CH3NCH2/Ti5Si3(0001) with mixed Si/Ti termination; RPBE//rev-vdW-DF2 (remark: the same calculation in rev-vdW-DF2 missed its lab check on binding energies; its magnetic state may differ from rev-vdW-DF2's; the program warned about an electronic state); harmonic ΔG_ads at 200 °C, 10 Pa -0.24 eV; harmonic ΔG_ads at 300 °C, 10 Pa 0.04 eV; harmonic ΔG_ads at 400 °C, 10 Pa 0.32 eV